Computed values

When a surface Ir atom (bonded to 9 Ir, and to Si of the adsorbate; 0.1 Å above the adsorbate-free surface's top heavy atom) beside reacted SiMeCl3 (split into CH3Cl2Si (on Ir) and Cl (on Ir)) on bare Ir(111) (coverage 0.98 per nm²) is calculated with RPBE ΔSCF on r²SCAN+rVV10 geometries (remark: its lab check passed, but had no case like this; other products may be lower), the Ir 4f7/2 XPS peak position on a Fermi-referenced binding-energy scale calibrated with one measured line is 60.53 eV and the Ir 4f7/2 CLS relative to the substrate component is -0.28 eV.